Simulation summary

With rev-vdW-DF2, we obtain for BiMnS3 (space group C2/m) (+2.25% biaxial strain in the (010) plane, other dimensions held) a magnetic moment of 0.00 μB per atom.

Calculations on Gd3Co6Al2 (space group No. 229) with PBE+U yield an atomic volume of 16.3 A^3/atom.

With GLLB-SC, we obtain for a sheet of GeBiSbTe4 a calculated VBM–CBM gap of 0.71 eV.

With DFT (PBEsol), we obtain for ordered In0.5Al0.5As (space group No. 216) a ΔHf of -0.29 eV/atom.

Calculations on AlN (in the unit cell of GaN) with DFT-LDA yield a calculated VBM–CBM gap of 3.78 eV. Experiment gives unstrained AlN (P63mc) a band gap of 6.1 eV (direct).

With DFT (PBEsol), we obtain for Be3MgO4 (space group No. 121) a calculated VBM–CBM gap of 5.70 eV.

With DFT (PBE), we obtain for Pb3HfNb2O9 (space group No. 65) a density of 9.030 g/cm³, an average distance from each atom to its closest neighbor of 2.207 angstrom, a unit cell dimension a of 5.807 angstrom, a unit-cell edge length b of 17.43 angstrom, a length of lattice vector c of 4.106 angstrom and a mean distance d_avg of the 6 nearest atoms from the Nb site of 2.042 angstrom.

With DFT (PBEsol), we obtain for PbSn2Se3 (space group No. 164) (under uniaxial strain of -1.5% in the [0001] direction) a unit cell dimension a of 4.260 angstrom, a length of lattice vector c of 10.25 angstrom, a density of 7.024 g/cm³, an average distance from each atom to its closest neighbor of 2.984 angstrom, a d_min(Se–first shell) of 2.972 angstrom and a longest Se–X distance (X = first-shell neighbor) of 3.038 angstrom.